When InAl2N3 (indium aluminum nitride) [I-4m2] (under 20 GPa) is calculated with HSE, the calculated min. direct gap is 3.477 eV.
When Mg2ZnO3 (magnesium zinc oxide) [I4/mmm] (+1.6% [001] uniaxial strain, lateral dimensions fixed) is calculated with HSE, the calculated min. direct gap is 5.013 eV.